Computed values

LAK on r2SCAN geometries predicts that a Zn atom (bonded to 5 O at 1.95 to 2.30 Å) in amorphous gallium-zinc oxide (1:5 Ga:Zn) (non-defective cell, melt-quench realization 2) (remark: such values missed their lab check; a learned potential made the glass) has a quadrupole coupling C_Q of ⁶⁷Zn of 16.9 MHz.
r2SCAN gives a Zn atom (bonded to 4 O at 1.91 to 1.99 Å) in amorphous In-Zn oxide (In:Zn = 1:3) (defect-free, quenched sample 1) (remark: such values missed their lab check; a learned potential made the glass) a quadrupole coupling C_Q of ⁶⁷Zn of -11.2 MHz and a field-gradient asymmetry η of 0.89.
LAK on r2SCAN geometries predicts that a Zn atom (bonded to 5 O; 3.95 Å from the defect) at an O vacancy (charge +2; the missing O was bonded to 1 In and 2 Ga; nearest metals Ga at 2.2 Å, In at 2.6 Å, Ga at 3.0 Å, Zn at 3.4 Å and In at 3.5 Å) in amorphous phase of In-Ga-Zn-O with 1:3:2 cation stoichiometry (remark: such values missed their lab check; a learned potential made the glass; includes a lasting rearrangement of the glass) has a quadrupole coupling C_Q of ⁶⁷Zn of -26.0 MHz.
LAK on r2SCAN geometries gives a Zn atom (bonded to 4 O; 3.73 Å from the defect) at interstitial H (charge -1; as H on metal; nearest metals In at 1.7 Å, Ga at 2.8 Å, Ga at 3.5 Å and Zn at 3.7 Å) in InGaZnO4 (amorphous, low density, 4.75 g/cm³) (remark: such values missed their lab check; a learned potential made the glass; usually not the lowest form at this charge) a quadrupole coupling C_Q of ⁶⁷Zn of 44.7 MHz.